DFT results

crystal, symmetry, system, method, result, experimental value
Mg3CdNi4O8, Pm, on the lattice of Mg3CdZn4O8, r2SCAN, total magnetic moment per atom 0.5 Bohr magnetons per atom, -
ScBP2, P-3m1, at 5 GPa, AM05, electronic density of states near the Fermi level (within about 0.2 eV) 0.273 states/eV per atom, -
Ba₃Fe₃Al₂, #194, -, PBE, cell volume per atom 27 Å^3/atom, -
double perovskite Sr₂AlSbO₆, -, uniaxial strain ε = +0.75% along [110], PBE+D4, cell volume per atom 12 Å^3/atom, -
Ni₃Cu₃Sn₂, #25, +3% isotropic strain within the (100) plane, vdW-DF, electronic density of states near the Fermi level (within about 0.2 eV) 0.551 states/eV per atom, -
FeNiO₂, #12, uniaxial strain ε = -2.25% along [010], PBEsol, longest center-to-vertex distance in the Ni coordination polyhedron 2.095 Å; mean transverse strain ε_trans 0.744 %, -
MgHfSi₂O₇, #5, -2.4% isotropic strain within the (010) plane, r2SCAN+D3(BJ)-ATM, cell volume per atom 11 Å^3/atom, -
titanium(III) nitride, #225, using the ZrN cell parameters, r2SCAN, elastic constant C44 135.4 GPa; Poisson's ratio (Voigt–Reuss–Hill average) 0.135; polycrystalline P-wave velocity 6.828 km/s; S-wave velocity of the polycrystalline material 4.437 km/s; Debye temperature derived from elastic moduli 631.8 K, "unstrained TiN (B1, Fm-3m): Debye temperature 636 K (calorimetric, computed per mole of metal atoms, not per mole of all atoms, low-temperature specific heat); unstrained TiN (cubic, Fm-3m): Poisson's ratio 0.19"
cadmium dichloride, #166, -, PBE+D3(BJ), lowest optical phonon frequency at Γ (imaginary shown as negative) 126.8 cm-1; average ε∞ 3.470; static refractive index n(0) averaged over directions 1.863; birefringence (ne − no) -0.164, "refractive index 1.714 (at 589 nm, least principal value)"
Y2InGaO6, P-6m2, -, PBE0@PBE, theoretical minimum direct band gap 4.702 eV, -
Cs₆CuAgO₂, #187, -1.5% isotropic strain within the (0001) plane, PBEsol, electron effective mass 0.52 m_0, -
Cs₂Pt₃S₂Se₂, #42, uniaxial strain ε = +1.5% along [100], PBEsol, lowest optical phonon frequency at Γ (imaginary shown as negative) 45.61 cm-1, -
CsBaI₃, #221, -, PBEsol, heat of formation -1.8 eV/atom, -
ordered Sn₀.₅Si₀.₅O₂, #65, +0.75% isotropic strain within the (001) plane, rigid-ion Morse (force field), strain energy 1.690 meV/atom; half-trace of the in-plane stress tensor (compression negative) 3.552 GPa, -
Cd₂Zn₃S₃Te₂, #160, -0.5% isotropic strain within the (112̄0) plane, PBEsol, unit cell dimension c 50.83 Å; volumetric mass density 5.203 g/cc; average distance from each atom to its closest neighbor 2.430 Å; smallest first-neighbour distance of cadmium 2.489 Å; longest center-to-vertex distance in the Cd coordination polyhedron 2.784 Å; ε⊥ (normal to the (112̄0) plane) 0.538 %, -
WO3, Pm-3m, -, PET-OMAD-S (machine-learned potential), G_Hill 125.1 GPa; aggregate Young's modulus Y (VRH) 318.5 GPa; elastic constant C11 614.5 GPa; elastic constant C12 43.63 GPa; elastic constant C44 66.59 GPa, -